{"formula": "isolated system of one neutral silicon atom and one neutral palladium atom", "case": "lowest-energy state found, with respect to the isolated atoms", "xc": "scalar-relativistic CCSD(T)", "remark": "not checked against measurements; less sure, as one determinant describes the pair poorly", "interaction potential at an internuclear distance of 0.8 Å [eV]": 261.9}
{"formula": "thermal ALD of Ir on Ir(111) from Ir(CH2CHCHCH2)Cp, then O3", "case": "doses: 10 Pa for 2 s then 100 Pa for 10 s, with 5 s purges", "xc": "a mean-field microkinetic model on r2SCAN+rVV10//rev-vdW-DF2 (worse than guessing on published processes)", "remark": "this model missed its lab check; the model has no sink for the precursor's carbon, so any that stays limits growth; saturation is unsure, as dense layers rebuild the surface; no growth of Ir, with solid IrO2 favoured; that may be false, as this functional puts deposition too far uphill", "net number of Ir atoms deposited per unit area per cycle at 100 °C [atoms/nm²]": 0.00, "net number of Ir atoms deposited per unit area per cycle at 200 °C [atoms/nm²]": 0.00, "net number of Ir atoms deposited per unit area per cycle at 300 °C [atoms/nm²]": 0.00}
{"formula": "bare Si(100) p(2×2) surface with tilted dimers", "case": "C atom (bonded to H, 2 C and Ru; one of 9 alike) of intact adsorbed RuCp2, adsorbate coverage of 0.85 per nm²", "xc": "r2SCAN ΔSCF on r2SCAN+rVV10 geometries", "remark": "its lab check passed, but had no case like this; partly dissociated, with a bond stretched by over 18%", "C 1s core-level binding energy (CLBE, from the surface's pre-adsorption vacuum level, aligned to one measured peak) [eV]": 290.03}
{"formula": "low-density amorphous InGaZnO4 (5.24 g/cm³)", "case": "Ga atom (neighbours O at 1.80, 1.86 and 1.88 Å; H at 1.64 Å; nearest metal Zn at 2.98 Å; 1.64 Å from the defect) at an O vacancy holding two H (charge +2; as one H on metal and a hydroxyl; the missing O was bonded to 2 Ga and 1 Zn; nearest metals Ga at 1.7 Å, Ga at 1.9 Å, In at 4.0 Å, Ga at 4.0 Å and Zn at 4.2 Å)", "xc": "LAK on r2SCAN geometries", "remark": "such values missed their lab check; a learned potential made the glass; the sign means little, as η is near 1", "C_Q(⁷¹Ga) [MHz]": 13.4, "electric-field-gradient (EFG) asymmetry η": 0.92}
{"formula": "pre-reactive complex of MoOCl3 and NH3 in their gas-phase addition to form Mo(NH2)(OH)Cl3", "case": "multiplicity: doublet", "xc": "PBE0-D3(BJ)//ωB97X-D3(BJ)", "remark": "not checked against measurements", "H − H(separated reactants) at 298 K [kJ/mol]": -126.9}
{"formula": "gas-phase dissociation SiCpH3 → SiH3 + Cp", "xc": "CCSD(T)//ωB97X-D3(BJ)", "remark": "not checked against measurements", "bond strength (BDE, 0 K) [eV]": 3.02}
{"formula": "amorphous Ga-Zn oxide (Ga:Zn = 1:1)", "case": "Ga atom (bonded to 4 O; 3.40 Å from the defect) at an O vacancy holding one H (charge -1; as H on metal; the missing O was bonded to 1 Ga and 3 Zn; nearest metals Ga at 1.5 Å, Zn at 1.7 Å, Zn at 1.8 Å, Zn at 2.0 Å and Ga at 3.3 Å)", "xc": "HSE06 on r2SCAN geometries", "remark": "such values missed their lab check; a learned potential made the glass; metals trap two of the electrons, and in HSE06 such forms are almost never as stable as charge +1", "C_Q(⁷¹Ga) [MHz]": -19.3}
{"formula": "oxidative addition MoCl4(g) + SiH4(g) → MoH(SiH3)Cl4(g)", "xc": "ωB97X-D3(BJ)", "Hirshfeld charge q_Mo in reactant 1 [e]": 0.61, "r(Si-H) for the reacting bond of reactant 2 [Å]": 1.48, "Mayer bond order (MBO) of the reactive Si–H bond in the second reactant": 0.96, "q_Hirshfeld(Si) in reactant 2 [e]": 0.29}
{"formula": "ethylene glycol adsorbed on bare Cu(111)", "case": "coverage 1.14 per nm², intact", "xc": "rev-vdW-DF2", "remark": "the same calculation in r2SCAN+rVV10 missed its lab check", "adsorption energy E_ads (negative = exothermic) [eV]": -0.61}
{"formula": "amorphous InGaO_x (In/Ga = 1/1)", "case": "Ga atom (neighbours O at 1.82, 1.83, 1.84 and 1.89 Å; nearest metal Ga at 2.99 Å), defect-free, melt-quenched sample 1", "xc": "r2SCAN ΔSCF", "remark": "not checked against measurements; a learned potential made the glass", "Ga 2p core-level binding energy shift relative to the Ga average in the defect-free film [eV]": 0.03}
{"formula": "clean GaAs(001)-β2(2×4)", "case": "reaction CBr4(g) → CBr3* + Br* (dissociative adsorption; CBr3 goes to the As atom and Br to the Ga atom) at a threefold atom at the trench's edge and the dimer atom that it bears (bare Ga and bare As), 2.55 nm² cell", "xc": "r2SCAN+rVV10", "ΔZPE_ads before reaction [eV]": 0.00, "zero-point energy correction to the reaction energy from the separated reactants to the product [eV]": 0.02}
{"formula": "reaction Ru(CH2CHCHCH2)(PhEt)* → Ru(cyclo[C(CHCH3)CHCHCHCHCH])(CH2CHCHCH2)* + H* on Ru(0001) precovered with 0.6 PhEt per nm²", "case": "1.59 nm² cell, PhEt: ethylbenzene", "xc": "RPBE//rev-vdW-DF2", "ETS − E(gas-phase reactant) [eV]": 0.86, "ETS(covered) − ETS(clean), both relative to the gas phase [eV]": 0.71}